DFT results

orthorhombic ZnAuCa2 (Amm2) by r²SCAN → principal component of the electric field gradient at the gold site 17.1 ×10²¹ V/m², Au-site field-gradient asymmetry parameter 0.66, magnitude of CQ(Au) 226 MHz, frequency of the uppermost Au NQR line 121 MHz
rhombohedral elemental mercury (Hg) (R-3m) by r²SCAN → principal component of the electric field gradient at the mercury site -6.74 ×10²¹ V/m², Hg-site field-gradient asymmetry parameter 0.00, magnitude of CQ(Hg) 63.1 MHz, frequency of the uppermost Hg NQR line 31.6 MHz
monoclinic BiHgCs2H (P2_1/m) by r²SCAN+rVV10 → principal component of the electric field gradient at the mercury site 64.4 ×10²¹ V/m², Hg-site field-gradient asymmetry parameter 0.17, magnitude of CQ(Hg) 603 MHz, frequency of the uppermost Hg NQR line 303 MHz
tetragonal Al2IrRuFe2Ti2 (P-4m2) by r²SCAN → principal component of the electric field gradient at the titanium site -1.51 ×10²¹ V/m², Ti-site field-gradient asymmetry parameter 0.67, magnitude of CQ(Ti) 9.00 MHz, frequency of the uppermost Ti NQR line 1.84 MHz, Ru-site field-gradient asymmetry parameter 0.56
orthorhombic ZnY4Te (Pnma) by r²SCAN → principal component of the electric field gradient at the zinc site -2.59 ×10²¹ V/m², Zn-site field-gradient asymmetry parameter 0.91, magnitude of CQ(Zn) 7.65 MHz, frequency of the uppermost Zn NQR line 2.05 MHz, principal component of the electric field gradient at the tellurium site -8.75 ×10²¹ V/m², Te-site field-gradient asymmetry parameter 0.58
tetragonal PtZrSr (P4/nmm) by r²SCAN → principal component of the electric field gradient at the platinum site -17.3 ×10²¹ V/m², Pt-site field-gradient asymmetry parameter 0.00
orthorhombic Zn5Pt4La2 (Fmmm) by r²SCAN → principal component of the electric field gradient at the platinum site -11.0 ×10²¹ V/m², Pt-site field-gradient asymmetry parameter 0.91
tetragonal AlPdIrTi (I-4m2) by r²SCAN → principal component of the electric field gradient at the iridium site -10.9 ×10²¹ V/m², Ir-site field-gradient asymmetry parameter 0.00
orthorhombic Au2MgCa3 (Immm) by r²SCAN → principal component of the electric field gradient at the gold site 9.23 ×10²¹ V/m², Au-site field-gradient asymmetry parameter 0.94
rhombohedral Pt6Ca2SiB (R-3m) by r²SCAN → principal component of the electric field gradient at the platinum site -22.4 ×10²¹ V/m², Pt-site field-gradient asymmetry parameter 0.00
tetragonal GaIr2TiY (I-4m2) by r²SCAN → principal component of the electric field gradient at the iridium site -35.0 ×10²¹ V/m², Ir-site field-gradient asymmetry parameter 0.50, magnitude of CQ(Ir) 691 MHz, frequency of the uppermost Ir NQR line 360 MHz
hexagonal Al3Ir2La (P6/mmm) by r²SCAN → principal component of the electric field gradient at the iridium site 3.13 ×10²¹ V/m², Ir-site field-gradient asymmetry parameter 0.00
monoclinic Au6Ti2Zr (C2/m) by r²SCAN → principal component of the electric field gradient at the titanium site 1.58 ×10²¹ V/m²
Zr2Mo3Ir (P63/mmc) by r²SCAN → principal component of the electric field gradient at the iridium site -16.2 ×10²¹ V/m², Ir-site field-gradient asymmetry parameter 0.00, magnitude of CQ(Ir) 319 MHz, frequency of the uppermost Ir NQR line 159 MHz
orthorhombic CuPtLa2Si4 (Amm2) by r²SCAN → principal component of the electric field gradient at the platinum site 4.20 ×10²¹ V/m², Pt-site field-gradient asymmetry parameter 0.47
monoclinic Au2KRb3Sb2 (Pm) by r²SCAN+rVV10 → principal component of the electric field gradient at the gold site -49.5 ×10²¹ V/m², Au-site field-gradient asymmetry parameter 0.04
monoclinic Ga2AuMg8 (C2/m) by r²SCAN → principal component of the electric field gradient at the gold site -8.63 ×10²¹ V/m², Au-site field-gradient asymmetry parameter 0.03, magnitude of CQ(Au) 114 MHz, frequency of the uppermost Au NQR line 57.1 MHz
tetragonal SnPt2Pu2 (P4/mbm) by r²SCAN → principal component of the electric field gradient at the platinum site 29.4 ×10²¹ V/m², Pt-site field-gradient asymmetry parameter 0.23
Ti2CuAu (P4mm) by r²SCAN → principal component of the electric field gradient at the gold site -17.1 ×10²¹ V/m², Au-site field-gradient asymmetry parameter 0.00
monoclinic AuSrSbSe3 (P2_1/m) by r²SCAN+rVV10 → principal component of the electric field gradient at the gold site 30.2 ×10²¹ V/m², Au-site field-gradient asymmetry parameter 0.30
tetragonal PtRh4Ru4 (I4/mmm) by r²SCAN → principal component of the electric field gradient at the platinum site -1.53 ×10²¹ V/m², Pt-site field-gradient asymmetry parameter 0.00
rhombohedral AuNi3Si6 (R-3m) by r²SCAN → principal component of the electric field gradient at the gold site -27.2 ×10²¹ V/m², Au-site field-gradient asymmetry parameter 0.00, magnitude of CQ(Au) 360 MHz, frequency of the uppermost Au NQR line 180 MHz
rhombohedral AuK3S2 (R-3c) by r²SCAN+rVV10 → principal component of the electric field gradient at the gold site -61.3 ×10²¹ V/m², Au-site field-gradient asymmetry parameter 0.00
monoclinic IrNi3Sb8 (P2/m) by r²SCAN → principal component of the electric field gradient at the iridium site 9.40 ×10²¹ V/m², Ir-site field-gradient asymmetry parameter 0.15, magnitude of CQ(Ir) 185 MHz, frequency of the uppermost Ir NQR line 93.0 MHz